crystal & space group & system & theory & remark & result \\
\hline
TiRhCu & I4mm & - & DFT-r2SCAN & - & formation energy -0.52 eV per atom \\
VMo$_2$ & Cmcm & - & DFT-PBEsol & - & lowest optical phonon at the zone centre (negative if imaginary) 150.5 cm⁻¹; electron-phonon coupling constant λ 0.267; electrons' mean free path at 300 K 15.14 nm \\
GaAl$_4$P$_5$ & I-4m2 & - & DFT-HSE06 & - & theoretical smallest direct gap 2.405 eV \\
LaIr$_3$B$_2$ & P6/mmm & - & DFT-PBEsol & without LO-TO splitting & highest zone-center phonon frequency 619 cm⁻¹ \\
AuAg$_4$In$_3$ & P-6m2 & - & AM05 & doubtful: it includes the strain energy of another functional's geometry & formation energy 0.05 eV per atom \\
ZrRh$_2$Pd & P4/mmm & - & DFT-PBEsol & - & bulk modulus 223 GPa \\
Hf$_2$TiZr$_6$Ag$_3$ & Cmmm & under biaxial strain of +3% in the (001) plane & DFT-PBEsol & without LO-TO splitting & highest zone-center phonon frequency 213 cm⁻¹ \\
ScZrP$_2$ & I4$_1$/amd & - & DFT-PBEsol & without LO-TO splitting & highest zone-center phonon frequency 351 cm⁻¹ \\
Pd2PtSe6 & R-3 & - & rev-vdW-DF2 & doubtful: it includes the strain energy of another functional's geometry & formation energy -0.31 eV per atom \\
Ga$_2$GeSe & I-42d & - & GLLB-SC & - & hole mass (harmonic mean over directions) 0.162 m_e \\
In$_2$GaP$_2$As & C2 & - & r2SCAN+D3(BJ)-ATM & doubtful: it includes the strain energy of another functional's geometry & energy of mixing from Ga3P2As and In3P2As in the C222 structure 13.25 meV/atom \\
AgCuAl3 & I4mm & - & optB88-vdW & - & density of states within about 0.2 eV of the Fermi level 0.342 states/eV per atom \\